Computed values

A W atom occupying a Hf lattice site (W_Hf) in polar orthorhombic HfO2 (Pca2_1) (charge -2, spin 1, about C1 symmetry, nucleus: Hf with 7 O at 2.05 to 2.24 Å, 3.39 Å from the atom with the most spin) was studied in PBEsol on HSE06 geometries (remark: hardly checked against measurements for such a metal; this charge is never the stable one; the electron may be partly the host's own; the isotropic part lacks core polarization), where its ¹⁷⁷Hf Fermi contact hyperfine interaction equals 16.2 MHz and its ¹⁷⁷Hf anisotropic hyperfine parameter b (A∥ = a + 2b) equals -0.40 MHz.